First-principles data

| crystal | space group | theory | remark | magnetic moment [μB per atom] |
|---|---|---|---|---|
| cubic HfCr3N4 | Pm-3m | PBE | not the ground state | 1.03 |